Computed values

formula & space group & system & functional & remark & result \\
\hline
Ru single atom + 21.8° 5/7 tilt GB (B-B bonds) in free-standing h-BN monolayer & - & - & HSE06+rVV10 on r²SCAN+rVV10 geometries & the same calculation in r2SCAN+rVV10 missed its lab check & −ΔE_ads at the most stable site, relative to the free atom 1.58 eV; energy at the penetration transition state, referenced to the free atom 1.16 eV; energy at the most stable site relative to an adatom on the pristine sheet -0.78 eV; energy of the penetration transition state referenced to the adatom on the pristine sheet 1.96 eV \\
single Cr adatom on suspended graphene containing a divacancy with its 4 edge atoms alternately replaced by N and O & - & - & r²SCAN+rVV10 & this method missed its lab check & −ΔE_ads at the most stable site, relative to the free atom 3.74 eV; most favourable site energy per Cr atom relative to bulk Cr 0.01 eV; energy at the most stable site relative to an adatom on the pristine sheet -3.32 eV \\
one Li atom on a free-standing trigonal-prismatic (1H) MoSe₂ monolayer lacking one Se atom in the upper face and the Se atom directly beneath it & - & - & rev-vdW-DF2 on r²SCAN+rVV10 geometries & the same calculation in r2SCAN+rVV10 missed its lab check & −ΔE_ads at the most stable site, relative to the free atom 2.25 eV; energy at the penetration transition state, referenced to the free atom 1.73 eV; energy at the most stable site relative to an adatom on the pristine sheet -0.85 eV; energy of the penetration transition state referenced to the adatom on the pristine sheet 3.13 eV \\
aluminum & Fm-3m & W_Al + N_i defect complex, supercell, N_sites = 108 & r2SCAN & not checked against measurements; the interaction reaches far, so further shells and periodic images may matter; may not be converged with the k-mesh & binding energy (most stable structure identified, positive for attraction and negative for repulsion) 0.114 eV \\
Rh adatom on free-standing 1H-phase MoS₂ monolayer under 4% biaxial tension with a top-face and a bottom-face S vacancy placed as close as possible & - & - & r²SCAN+rVV10 & this method missed its lab check & −ΔE_ads at the most stable site, relative to the free atom 5.31 eV; most favourable site energy per Rh atom relative to bulk Rh 0.48 eV; energy at the most stable site relative to an adatom on the pristine sheet -2.10 eV \\
copper & Fm-3m & Ti-Cl complex formed by replacing two Cu atoms with one Ti and one Cl, 108-site supercell, pair separation 4.58 Å, lattice-site separation 4.37 Å, 2 common host neighbors & r2SCAN & this method missed its lab check on indium's pairs in Cu and Ag & Eb (positive if bound) 0.054 eV \\
Zn atom adsorbed on free-standing defective graphene with a tetravacancy, one C and its first-neighbour shell being absent & - & - & HSE06+rVV10 on r²SCAN+rVV10 geometries & the same calculation in r2SCAN+rVV10 missed its lab check & −ΔE_ads at the most stable site, relative to the free atom 0.16 eV; energy at the most stable site relative to an adatom on the pristine sheet -0.01 eV \\
Ir & Fm-3m & Al-O pair (Al on Ir's site and O off-centre on a vacant Ir site), 108-site supercell, 2.89 Å apart, on lattice sites 2.72 Å apart, sharing 1 host neighbour, O beside 3 Ir & r2SCAN & this method missed its lab check on indium's pairs in Cu and Ag; may include binding to the vacancy beside O & Eb (positive if bound) 0.071 eV \\